{"compound": "monoclinic K2AcSbSe4", "space_group": "P2/m", "method": "PET-OMat-S (machine-learned potential)", "lowest zone-center optical phonon frequency (negative if imaginary) [cm-1]": -58.34}
{"compound": "Ba2N2Cl", "space_group": "C2/c", "method": "DFT (PBEsol)", "V/N [A^3/atom]": 22.6}
{"compound": "Zn2Ge", "space_group": "Fm-3m", "system": "on the lattice of Zn2Si", "method": "WC", "remark": "without LO-TO splitting", "top zone-centre optical mode [cm-1]": 193}
{"compound": "orthorhombic AgAlSeTe", "space_group": "I212121", "method": "DFT-LDA", "remark": "doubtful: it includes the strain energy of another functional's geometry", "ΔEf [eV atom⁻¹]": -0.40}
{"compound": "orthorhombic CaLaPdCu", "space_group": "Amm2", "method": "r2SCAN+rVV10", "ΔEf [eV atom⁻¹]": -0.45}
{"compound": "tetragonal RuCu2Al3", "space_group": "P4/mmm", "method": "MS1", "theoretical Eg [eV]": 0.00}
{"compound": "rhombohedral Au2CuIn2Sn", "space_group": "R3m", "method": "PET-MAD-S 1.6 (machine-learned potential)", "elastic stiffness c11 [GPa]": 93.65, "elastic stiffness c12 [GPa]": 67.30, "elastic stiffness c13 [GPa]": 64.69, "elastic stiffness c33 [GPa]": 108.4, "elastic stiffness c44 [GPa]": 0.80}
{"compound": "rhombohedral PbGe8C", "space_group": "R3m", "method": "DFT (PBEsol)", "lowest zone-center optical phonon frequency (negative if imaginary) [cm-1]": 27.92}
{"compound": "Ba4N2HI", "space_group": "R-3m", "system": "+0.75% uniaxial strain along [0001]", "method": "HSE06 hybrid DFT", "theoretical Eg [eV]": 2.02}
{"compound": "tetragonal CuHgAl4", "space_group": "P4/mmm", "method": "PET-OMat-S (machine-learned potential)", "V/N [A^3/atom]": 18.3}
{"compound": "MoPt2-type WPt2", "method": "HSE06 hybrid DFT", "remark": "without LO-TO splitting", "top zone-centre optical mode [cm-1]": 194}
{"compound": "tetragonal ordered Mg0.75Zn0.25O", "space_group": "P4/mmm", "system": "-3% axial strain in the [100] direction", "method": "rigid-ion Morse (force field)", "total energy per atom referenced to zero strain [meV per atom]": 7.442, "stress along the uniaxial loading direction (positive for tension) [GPa]": -8.625}